Crystal & Symmetry & Case & Functional & Remark & Result \\
\hline
Cs₂CeI₅Br & Cm, #8 & - & PBEsol & - & cell volume per atom 43.7 Å³ per atom \\
MoIr3 & P63/mmc & - & BEEF-vdW & - & near-Fermi-level density of states (DOS, window half-width ≈ 0.4 eV) 0.690 states/eV per atom \\
Ba$_{2}$HgAsP & Cmc2$_{1}$, No. 36 & - & HSE06 & - & theoretical band gap E$_{g}$ 0.72 eV \\
BaCa$_{2}$MgSi$_{2}$O$_{8}$ & P$\bar{3}$, No. 147 & S-for-O substitution (SO) (4-fold site), 12.5% S doping & evGW0@PBEsol & - & theoretical maximum bandgap in the neighbourhood of the Fermi energy 6.553 eV; theoretical energy gap between occupied and unoccupied states 6.553 eV \\
Sc$_{5}$TiIn$_{6}$ intermetallic & Immm, No. 71 & (001) face, slab thickness = 19.9 Å & r2SCAN & doubtful & near-E$_{F}$ spin polarization 30.74 % \\
Ba$_{3}$SiS$_{3}$O$_{2}$ & Cmm2, No. 35 & - & PBEsol & - & ΔH$_{f}$ -2.16 eV/atom \\
KCr$_{3}$O$_{8}$ (potassium chromium oxide) & P$\bar{1}$, No. 2 & neutral O interstitial ($\mathrm{O_{i}}$), periodic cell with 36 atoms & r2SCAN & - & total spin moment per cell 9 μ_B; highest spin moment of any atom 2.372 μ_B \\
ZrFeSb (zirconium iron antimonide) & P6$_{3}$mc, No. 186 & (11$\bar{2}$0) face, slab thickness = 8.6 Å & HSE06 & - & theoretical band gap E$_{g}$ 0.00 eV \\